First-principles data

At the PET-OMat-S (machine-learned potential) level, the (100) face of LaFe₂AsN [Cmcm, no. 63] (slab thickness = 5.8 Å) shows a surface energy γ of 1.5 J/m².

According to PBEsol, a neutral native Na interstitial in antifluorite Na₂Te (calculated in a cell of 24 atoms) (remark: doubtful) has a total spin magnetic moment of the cell of 0.185 μB and a largest on-site spin moment of 0.010 μB.

At the PBEsol level, Y₂HfO₅ [Cmcm, no. 63] (remark: doubtful: it includes the strain energy of another functional's geometry) shows an E_f of -3.7 eV atom⁻¹.

According to PBE, Ni3Ga2Sn2 [C2/m] has an E_f of -0.3 eV atom⁻¹.

According to PBE, B substituting for Si in 3C-SiC [F-43m] (1 in 27) has a substitution energy of 2.4 eV.

According to PBE, Nb substituting for Ta in TaTi₃Si₄ [Pmmm, no. 47] (1 out of 4) has a N(E) within ~0.4 eV of EF of 0.611 states/eV per atom.

At the PBEsol level, a sheet of Hf4Zr2Se11S shows an alloy formation energy referenced to the corresponding Hf₂ZrS₆ and Hf₂ZrSe₆ sheets of -0.829 meV atom⁻¹.

According to PW91, Zn substituting for Ni in FeCo2Ni [P4/mmm] (25% Zn) has a N(E) within ~0.4 eV of EF of 0.922 states/eV per atom, a near-EF spin polarization of -49.83 %, a total spin magnetic moment of the cell of 24.64 μB and a largest on-site spin moment of 2.668 μB.

At the PBE level, the neutral F interstitial in GaAl₂P₂As [P3m1, no. 156] (calculated in a cell of 24 atoms) shows a calculated max. energy gap near EF of 1.336 eV and a calculated energy gap between occupied and unoccupied states of 0.000 eV.

According to PBE, CoCu [P6̄m2, no. 187] has a N(E) within ~0.2 eV of EF of 0.966 states/eV per atom, a Fermi-surface average of vF of 3.278 10⁵ m/s, a near-EF spin polarization of -65.18 % and a largest on-site spin moment of 1.698 μB.

At the PBEsol+D3(BJ) level, the (100) face of Ag₂IBr [P4/nmm, no. 129] (slab thickness = 8.6 Å) (remark: doubtful: it includes the strain energy of another functional's geometry) shows a surface energy γ of 0.3 J/m².

At the PBE level, NaYZnN2 [I4mm] shows an electron effective mass of 0.68 m_e.

At the PBEsol level, Sn₂ZnO₃ [C2/m, no. 12] shows an electron effective mass of 0.43 m_e.

At the r2SCANh level, Hg₄TeSe₃ [P4̄3m, no. 215] (remark: doubtful: it includes the strain energy of another functional's geometry) shows a mixing energy relative to HgSe and HgTe in the F4̄3m structure of 7.933 meV atom⁻¹.

At the PBEsol level, the (010) face of TiB [Pnma, no. 62] (slab thickness = 6.1 Å) shows a surface energy γ of 3.5 J/m².

At the r²SCAN level, Sc₃GaAlN₅ [I4mm, no. 107] shows a volume of 11 Å^3/atom.